Crystal; Symmetry; Method; Remark; Energy of mixing from Cd6S5Se and Hg6S5Se in the R3m structure [meV/atom]
monoclinic Cd₅HgS₅Se; Pm; DFT-HSE06; doubtful: it includes the strain energy of another functional's geometry; -1.795